Within r2SCAN+rVV10, Sr2C2At in C2/c, #15 is found to have a ΔH_f of -0.64 eV per atom. Within r2SCAN+rVV10, EuAt2 in P-3m1, #164 is found to have a ΔH_f of -1.58 eV per atom. Within DFT-r2SCAN, CdBeO2 in Pna21, #33 is found to have a ΔH_f of -2.03 eV per atom. Within DFT-r2SCAN, LaAg2Sn2 in P21/m, #11 is found to have a ΔH_f of -0.45 eV per atom. Within DFT-r2SCAN, Sc3Co2Ge7 in Cmmm, #65 is found to have a ΔH_f of -0.43 eV per atom. Within DFT-r2SCAN, ordered Ba0.75Sr0.25Zn in P4/mmm, #123 is found to have a ΔH_f of -0.16 eV per atom. Within r2SCAN+rVV10, Na6PbBr8 in Fm-3m is found to have a ΔH_f of -1.64 eV per atom. Within r2SCAN+U, Y2ZnNiO6 in R-3, #148 is found to have a ΔH_f of -2.53 eV per atom. Within DFT-r2SCAN, Mn5Fe5C4 in P1, #1 is found to have a ΔH_f of 0.08 eV per atom. Within DFT-r2SCAN, CaLa2Cu in P4mm, #99 is found to have a ΔH_f of -0.01 eV per atom. Hf2FeCu3Al2 in P3m1, #156 was studied in DFT-r2SCAN, where its ΔH_f equals -0.28 eV per atom. Within r2SCAN+U+rVV10, RbK2Cu2Cl7 in I4/mmm, #139 is found to have a ΔH_f of -1.49 eV per atom. Within DFT-r2SCAN, Ba2Pt4Ga3Bi in P-4m2, #115 is found to have a ΔH_f of -0.81 eV per atom. C4H10CuIN2 in C2/m, #12 was studied in r2SCAN+rVV10, where its ΔH_f equals -0.17 eV per atom. Within DFT-r2SCAN, GaRhO3 in R-3, #148 is found to have a ΔH_f of -1.43 eV per atom. Hf6CuTe2 in P-62m, #189 was studied in DFT-r2SCAN, where its ΔH_f equals -0.42 eV per atom. C6H18CoHgN4S5Sb2 in P-1, #2 was studied in r2SCAN+rVV10, where its ΔH_f equals -0.22 eV per atom. Within DFT-r2SCAN, Ba2PdAu3Ga4 in P-4m2, #115 is found to have a ΔH_f of -0.65 eV per atom. Within DFT-r2SCAN, Hf3CS3 in P21/m, #11 is found to have a ΔH_f of -1.61 eV per atom. Ba2CdBiSb in Cmc21, #36 was studied in r2SCAN+rVV10, where its ΔH_f equals -1.01 eV per atom. Within r2SCAN+rVV10, NaAg3HfSe4 in P-43m, #215 is found to have a ΔH_f of -0.76 eV per atom. Within DFT-r2SCAN, NbVPd in P-1 is found to have a ΔH_f of -0.17 eV per atom. Hf2GaC in R-3m, #166 was studied in DFT-r2SCAN, where its ΔH_f equals -0.82 eV per atom. Ca6Pb2NF in Fm-3m was studied in DFT-r2SCAN, where its ΔH_f equals -1.41 eV per atom. Sr5PbP2 in I4/mcm was studied in r2SCAN+rVV10, where its ΔH_f equals -1.07 eV per atom. Mg6GaAl in P4/mmm was studied in DFT-r2SCAN, where its ΔH_f equals -0.04 eV per atom. Zn2GaAl6 in C2/m, #12 was studied in DFT-r2SCAN, where its ΔH_f equals 0.10 eV per atom. Sc4MgPdGa2 in R-3m, #166 was studied in DFT-r2SCAN, where its ΔH_f equals -0.60 eV per atom. Within DFT-r2SCAN, YAgIn2 in I4/mmm, #139 is found to have a ΔH_f of -0.47 eV per atom. Ti4Fe5Ga in P4/mmm, #123 was studied in DFT-r2SCAN, where its ΔH_f equals -0.18 eV per atom. Within r2SCAN+rVV10, Li2HgGa2Cl6 in P-1 is found to have a ΔH_f of -1.38 eV per atom. Within DFT-r2SCAN, CaTaBO5 in C2/c, #15 is found to have a ΔH_f of -3.04 eV per atom.